Calculated properties

Pd2Cu2Ag3 in Cm was studied in r²SCAN, where its atomic volume equals 15.0 Å³ per atom. Cd on the Mg site in BeMgSi2P4 in I-4 (sublattice concentration 1/4) was studied in GGA-PBEsol, where its calculated largest gap near EF equals 1.167 eV and its calculated HOMO-LUMO gap equals 1.167 eV. Within PET-MAD-S 1.6 (machine-learned potential), neutral antisite Ca on the Mg sublattice in ordered CaMg0.5Zn1.5 in R-3m (24-atom simulation cell, with respect to the elemental phases) is found to have a ΔEf of 0.83 eV. Within r2SCAN+SOC, a (11-20) slab of Au2Sr2PAs in P-6m2 (6.6 Å thick) is found to have an electron affinity (EA) of 3.87 eV.